{"compound": "elemental ruthenium", "space_group": "P63/mmc, No. 194", "system": "complex of an interstitial O atom and a substitutional P_Ru defect, supercell: 96 sites, separation: 1.67 Å, shared host neighbors: none, Ru neighbors of O: 3", "method": "DFT (r2SCAN)", "P off-site displacement [angstrom]": 0.64}